DFT results

## Ba3CaTiWO9 [P63mc]
r²SCAN results
calculated Eg^dir (with SOC): 3.32 eV

## UO2(NO3)2·6H2O [Cmc2_1, no. 36]
r2SCAN+rVV10 results
calculated Eg^dir (with SOC): 2.63 eV

## BaGaNpO6 [P312, no. 149]
r²SCAN results
calculated Eg^dir (with SOC): 1.04 eV

## Ra2Te3 [P-1, no. 2]
r2SCAN+rVV10 results
calculated Eg^dir (with SOC): 1.24 eV

## Ti2CoIrSb2 [Pm]
r²SCAN results
calculated Eg^dir (with SOC): 1.00 eV

## Rb3LaY2Te6 [C2/m, no. 12]
r2SCAN+rVV10 results
calculated Eg^dir (with SOC): 2.11 eV

## GaPaF6 [Fm-3m, no. 225]
r²SCAN results
calculated Eg^dir (with SOC): 2.50 eV

## Y2Te5O13 [P-1]
r2SCAN+rVV10 results
calculated Eg^dir (with SOC): 3.45 eV